Q: What does HSE give for O vacancy in the vicinity of the a-SiO₂/a-La₂O₃ interface (interface 2, depth 1.5 Å into a-La₂O₃, 4 lanthanum neighbors) (remark: one site in one model; a nearby site is lower; a lower state of another sort isn't counted; not converged with the cell's size; a lower structure may be missing; this method missed its lab check)?
A: The transition level above valence band of amorphous La2O3 (+2/+1) is 3.47 eV, the transition level below conduction band of amorphous La2O3 (+2/+1) is 1.25 eV, the transition level above valence band of amorphous SiO2 (+2/+1) is 5.61 eV and the transition level below conduction band of amorphous SiO2 (+2/+1) is 1.86 eV.